{"compound": "Hf2NbC3", "space_group": "P-3m1", "method": "DFT (PBEsol)", "electronic density of states near the Fermi level (within about 0.4 eV) [states/eV per atom]": 0.252}
{"compound": "YB4", "space_group": "P4/mbm", "system": "P incorporated on the B sublattice (site 1 of 3), substituted fraction x = 1/32", "method": "mBEEF", "remark": "doubtful: it includes the strain energy of another functional's geometry", "substitution energy E_sub [eV]": 3.67}